Calculated properties

WMoSSe3 (P3m1)
functional: rSCAN
remark: doubtful: it includes the strain energy of another functional's geometry
formation energy: -0.74 eV/atom

Fe5ZnO8 (F-43m), -2.4% uniaxial strain along [110]
functional: PET-OMat-S (machine-learned potential)
energy relative to the unstrained cell: 3.627 meV/atom
uniaxial stress, positive in tension: -4.296 GPa

ZrVMo2 (No. 10)
functional: GGA-PBEsol
volume: 16.0 Å³/atom

Ca2OI2 (No. 65)
functional: GGA-PBE
volume: 28.5 Å³/atom

Co2GaAl (No. 123), (100) biaxial strain, ε = +0.8%
functional: GGA-PBEsol
density of states within about 0.2 eV of the Fermi level: 0.518 states/eV per atom
mean Fermi velocity: 2.612 10⁵ m/s
energy relative to the unstrained cell: 1.214 meV/atom
mean in-plane stress, positive in tension: 2.031 GPa

InSc2N3 (No. 164), +1.6% biaxial strain parallel to (0001), zero out-of-plane strain
functional: GGA-PBE
mean distance to the nearest neighbour: 2.291 Å
shortest distance from Sc to its first shell of neighbours: 2.272 Å
longest distance from Sc to its first shell of neighbours: 2.305 Å

CdF2, sheet, +3% biaxial strain in its plane
functional: HSE06
electron affinity: 4.32 eV

MgZn3O4 (No. 156), at 3 GPa
functional: MACE-MPA-0+D3(BJ) (machine-learned potential)
volume: 11.8 Å³/atom

SnSi2O6 (C222)
functional: HSEsol
calculated band gap: 5.07 eV

HfGe3Si2N8 (No. 6)
functional: HSE06@PBE
calculated band gap: 3.59 eV

RuPdNi2Ge4 (Pm)
functional: MACE-MPA-0 (machine-learned potential)
bulk modulus: 127 GPa

Ti2Ru4PtAl3 (R3m), +1.5% uniaxial strain along [0001]
functional: r²SCAN
density of states within about 0.2 eV of the Fermi level: 0.330 states/eV per atom
energy relative to the unstrained cell: 2.590 meV/atom
uniaxial stress, positive in tension: 4.195 GPa